{"formula": "amorphous InGaZnO4", "case": "O atom (bonded to 1 In, 1 Ga and 1 Zn; 3.85 Å from the defect) at an O vacancy holding two H (charge 0; as two H on metals; the missing O was bonded to 2 In and 1 Zn; nearest metals In at 2.0 Å, In at 2.4 Å, Zn at 3.2 Å, Ga at 3.3 Å and Ga at 3.6 Å)", "xc": "LAK on r2SCAN geometries", "remark": "such values missed their lab check; a learned potential made the glass", "electric quadrupole coupling constant C_Q of the O-17 nucleus [MHz]": 4.46}
{"formula": "gaseous Mo(C4H6)⁻", "case": "sextet, anion of: (butadiene)molybdenum", "xc": "ωB97X-D3(BJ)", "remark": "a ground state's spin is unsure", "shortest center-to-ligand Mo-C distance [angstrom]": 2.294, "center-to-ligand d_max(Mo–C) [angstrom]": 2.312}